Computed values

[r²SCAN+rVV10] clean TiN(100), F atom (bonded to C, and to Ti of the surface; one of 2 alike) of intact adsorbed CF2, coverage 0.86 per nm²: bond length F-C = 1.45 Å, bond length F-Ti (to the surface) = 2.41 Å, height above the adsorbate-free surface's top heavy atom = 2.0 Å
[r²SCAN+rVV10] hydroxylated (-111) face of monoclinic-phase ZrO2 bearing 4.5 bridging OH groups per square nanometer, F atom (bonded to C; accepting an H bond from O; one of 3 alike) of intact adsorbed hexafluorobutadiene, coverage 0.75 per nm²: bond length F-C = 1.39 Å, hydrogen-bond length from H to its acceptor (accepted from O) = 2.11 Å, height above the adsorbate-free surface's top heavy atom = 1.0 Å
[r²SCAN+rVV10] Si(111) with CH3 chemisorbed on all top-layer Si atoms, one per atom, F atom (bonded to C of the surface) of reacted ClF3 (split into ClF (with no bond to the surface), CH3F (with CH3 from the slab, with no bond to the surface) and F (on Si)), coverage 0.87 per nm² (remark: other products may be lower): bond length F-C (to the surface) = 1.41 Å, height above the adsorbate-free surface's top heavy atom = 3.7 Å
[r²SCAN+rVV10] OH-terminated amorphous HfO2 (6.7 OH nm⁻²), F atom (in CHF2; bonded to C) of reacted CF2 (turned into CHF2 (with H from the slab, on Hf and O)), coverage 0.84 per nm² (remark: one small patch, and a learned potential made the glass; other products may be lower): bond length F-C = 1.37 Å, height above the adsorbate-free surface's top heavy atom = 0.4 Å